Simulation summary

formula  symmetry  theory  remark  result
tetragonal CsMg5H11  P-42_1m, no. 113  r2SCAN+rVV10  -  magnetic moment 0.0 μB/atom
orthorhombic La3Bi5O8I4Cl4  Cmm2, no. 35  r2SCAN+rVV10  -  compression modulus 42 GPa
β-SiB3(110) surface  -  the study of adsorption in HSE06 (starting from r2SCAN's structures)  -  adsorption energy E_ads of CO calculated with the HSE06 hybrid functional -1.36 eV
cubic K2W3S4  Pm-3m, no. 221  HSE06  -  calculated band gap Eg 0.0 eV
orthorhombic Ba3HgSnSe2S2F4  C222_1, no. 20  r2SCAN  -  calculated density 5.23 g/cc; energy above the convex hull of competing phases 52 meV atom⁻¹; cohesive energy (E_coh) 4.32 eV/atom
CsRb3Y4Ti6O20  P1  r2SCAN  -  compression modulus 70 GPa
monoclinic AgCu2O4  P2_1/c, no. 14  r2SCAN  -  magnetic moment 0.1 μB/atom
orthorhombic Ga4Ge3O12  Pnma, no. 62  HSE06  -  ΔHf -1.7 eV/atom
triclinic PbCu16In8B7Se31Br  P1, no. 1  r2SCANh  -  volume 21 Å³/atom
cubic Ca3SbO(110) surface  Pm-3m, no. 221  r2SCAN+rVV10  -  surface energy per unit area 0.5 J/m²
trigonal Sb4As2Te2Se  P-3m1, no. 164  r2SCAN+rVV10  -  magnetic moment 0.0 μB/atom
tetragonal Pr3RhTe4(101) surface  I-42d, no. 122  r2SCAN+rVV10  -  surface energy per unit area 0.9 J/m²
cubic TlBaHfTaO6  F-43m, no. 216  r2SCAN  -  volume 14 Å³/atom
monoclinic La8Ga15AsO36  Cm, no. 8  HSE06  -  volume 13 Å³/atom
tetragonal Ir3Pt19Cu2Si12(113) surface  P-42m, no. 111  r2SCAN  on the IrPt3 side of (113), next to Ir  dissociation barrier of adsorbed CH4 (r2SCAN) 0.41 eV; dissociative adsorption barrier of gas-phase CH4 (r2SCAN) 0.27 eV; dissociative chemisorption energy of CH4 with fragments on neighbouring sites at the r²SCAN level -0.13 eV; r2SCAN TS energy for CH4 dissociation relative to the gas-phase molecule and clean surface 0.27 eV
ZnNiO3  R-3  r2SCAN+rVV10  -  ΔHf -1.3 eV/atom
trigonal BiSe2(10-10) surface  P-3m1, no. 164  r2SCAN+rVV10  -  surface energy per unit area 0.2 J/m²
orthorhombic Ti3InGa2  Pmma, no. 51  r2SCAN  -  maximum on-site magnetic moment 0.52 μB; magnetic polarization J 0.00 T; magnitude of the spin polarization at the Fermi level 0.00 %; magnetic energy difference ΔE = E_other − EFM (lowest-energy other order) -4 meV per magnetic atom
tetragonal Nb2Se  P4/ncc, no. 130  r2SCAN+rVV10  -  calculated density 7.38 g/cc; energy above the convex hull of competing phases 23 meV atom⁻¹; cohesive energy (E_coh) 6.03 eV/atom; density of states at the Fermi energy 0.71 per eV per atom
hexagonal Sc3Mn3Al7Si5  P6_3/mmc, no. 194  r2SCAN  -  magnetic moment 0.0 μB/atom
hexagonal Ti3WC4  P6_3/mmc, no. 194  r2SCAN  -  magnetic moment 0.0 μB/atom
orthorhombic Zn4Ta2O9  Pbcn, no. 60  r2SCAN  -  ΔHf -2.3 eV/atom
monoclinic BeThN2  P2_1/c, no. 14  r2SCAN  -  rigidity modulus 62 GPa; tensile modulus 161 GPa
monoclinic CsGd2AlTa2O10  P2_1/c, no. 14  r2SCAN+rVV10  -  volume 13 Å³/atom
rhombohedral Mg6Cu7  R-3m, no. 166  r2SCAN  -  volume 15 Å³/atom
trigonal Zr7Te12  P3m1, no. 156  r2SCAN  -  volume 30 Å³/atom
monoclinic LiAu3Ti2O6  C2/m, no. 12  HSE06  -  calculated band gap Eg 1.5 eV
beta-V2O5(001) surface  P2_1/m, no. 11  r2SCAN+rVV10  -  ionization potential 9.1 eV
Rb2PdGeO4  P21  r2SCAN  -  calculated density 4.83 g/cc; energy above the convex hull of competing phases 41 meV atom⁻¹; cohesive energy (E_coh) 4.11 eV/atom
rhombohedral UB6O12  R-3, no. 148  r2SCAN, for its lowest face  -  specific surface energy 0.40 J/m²; surface IP 8.04 eV
tetragonal NaLa(CN2)2(101) surface  I422, no. 97  r2SCAN  may be polar  surface energy per unit area 0.9 J/m²
monoclinic Rb2MgB2O5  C2, no. 5  r2SCAN  -  calculated density 2.87 g/cc; energy above the convex hull of competing phases 41 meV atom⁻¹; cohesive energy (E_coh) 5.49 eV/atom